Computed values

formula & symmetry & case & method & remark & result & measured \\
\hline
Sr2TiGeO6 & Fm-3m & - & MACE-MPA-0 (machine-learned potential) & - & atomic volume 11.8 Å³ per atom & - \\
Ru3IrO8 & C2/m & biaxially strained by +1.5% in the (001) plane & GFN1-xTB (tight binding) & - & total energy per atom referenced to zero strain 3.479 meV atom⁻¹; mean in-plane stress σ∥ (positive = tensile) 3.426 GPa & - \\
Lu2NiSiS6 & P4/mmm & - & MACE-MPA-0 (machine-learned potential) & - & atomic volume 18.6 Å³ per atom & - \\
α-Bi2O3 & P21/c & -3% biaxial strain in the (010) plane & DFT (PBEsol) & - & calculated E_gap 2.10 eV & unstrained Bi2O3 (P21/c): band gap 2.9 eV \\
ordered Sc0.6Ga0.4N & C2/m & with the lattice vectors of Sc3Al2N5 & HSE06 hybrid DFT & - & calculated E_gap 2.25 eV & - \\
ordered Ga0.5Al0.5N & P3m1 & - & DFT (PBE) & without LO-TO splitting & highest-frequency Γ mode without LO–TO splitting 685 cm⁻¹ & - \\
Au4In3Sn & Pmm2 & biaxially strained by +1.5% in the (010) plane & DFT (PBEsol) & doubtful: the k-mesh, or the interpolation on it, may be too coarse & density of states N(E) averaged over approximately EF ± 0.2 eV 0.310 states/eV per atom & - \\
MnPtSb & P-43m & - & SCAN & doubtful & density of states N(E) averaged over approximately EF ± 0.4 eV 0.511 states/eV per atom & - \\